With r2SCAN+U, we obtain for TiVO3 (Pnma, #62) a formation energy of -2.8 eV per atom.
Calculations on the (01-11) surface of Nb4Mn6CoSi (P-3m1) (no spin) with PBEsol yield a surface energy of 3.3 J/m².
Calculations on ordered In0.25Al0.75N (Pc, #7) with r2SCAN yield a density of 4.53 g/cm³, an energy above competing phases of 40 meV/atom and a cohesive energy of 5.25 eV/atom.
Calculations on Cr2ReO5 (C2/c) with r2SCANh yield a calculated least direct gap of 2.38 eV and a density of 7.37 g/cm³.